Computed values

## AgGaTeS [I212121]
r²SCAN results
E_form: -0.5 eV/atom

## LiGaTi2O6 [R3]
r²SCANh results
E_form: -2.9 eV/atom